Simulation summary

free-standing (100) slab of polar orthorhombic (Pca21) ZrO2 with 6 cation layers, polar axis c, 1×2 cell, bare, doped with 1 Nb for Zr and 1 N for O per 51 Å² cell, dopants in the middle layers
functional: r2SCAN+rVV10
remark: not checked against measurements; the doped film is only metastable
mean effective coordination number of Nb: 5.2
mean bond length of Nb: 1.996 Å
mean Bader charge of Nb: 2.73 e
mean number of cations bound to N: 4
mean bond length of N: 2.180 Å
mean Bader charge of N: -1.56 e